DFT results

At the GLLB-SC level, tetragonal ZrO$_{2}$ shows an electron effective mass of 1.04 m_e.
According to DFT-PBEsol, BaCuSF (space group P4/nmm) (cell parameters taken from BaCuSeF) has an electron effective mass of 0.47 m_e.
At the LAK level, Sb$_{2}$AlFeO$_{6}$ (space group Pmm2) (remark: not the ground state; doubtful) shows an electron effective mass of 2.48 m_e.
At the DFT-PBEsol level, GeSi$_{2}$O$_{6}$ (space group C2) shows an electron effective mass of 0.52 m_e.